Calculated properties

ZnSiN2 (Pmc21) by HSE06 => magnetic moment 0.00 μ_B/atom
BaRh2P4 (Fddd) by r²SCAN => magnetic moment 0.00 μ_B/atom
intermetallic MgZr12Al3 (P4/mmm, no. 123) by r²SCAN => magnetic moment 0.00 μ_B/atom
tantalum sulfide (Ta16S33) (R3m, no. 160) by r2SCAN+rVV10 (remark: the magnetic order is undecided) => magnetic moment 0.04 μ_B/atom
manganese aluminum telluride (Mn2AlTe4) (Pnma, no. 62) by r²SCAN => magnetic moment 1.29 μ_B/atom
RbCdBO3 (P2_13, no. 198) by r2SCAN+rVV10 => magnetic moment 0.00 μ_B/atom
CsCuSiS3 (C2221) by r2SCAN+rVV10 => magnetic moment 0.00 μ_B/atom
radium zirconium oxide (RaZrO3) (Pm-3m, no. 221) by r²SCAN => magnetic moment 0.00 μ_B/atom
Ti8Sb6Se9S16 (P1, no. 1) by r2SCAN+rVV10 => magnetic moment 0.00 μ_B/atom
vanadium rhenium sulfide (V5Re4S) (Cmcm, no. 63) by PBEsol => magnetic moment 0.00 μ_B/atom
calcium rhodium niobium oxide (Ca2RhNbO6) (P2_1/c, no. 14) by r2SCANh => magnetic moment 0.00 μ_B/atom
Ca2YMoO5N (Cmc2_1, no. 36) by r²SCAN => magnetic moment 0.00 μ_B/atom
intermetallic Pd5Cd (C2/m, no. 12) by r²SCAN (remark: the magnetic order is undecided) => magnetic moment 0.13 μ_B/atom
forsterite (magnesium orthosilicate) (Pnma, no. 62) by HSE06 => magnetic moment 0.00 μ_B/atom
magnesium molybdenum oxide (Mg3Mo2O9) (Pnma, no. 62) by HSEsol => magnetic moment 0.00 μ_B/atom
LuScSeS (R3m, no. 160) by r²SCAN => magnetic moment 0.00 μ_B/atom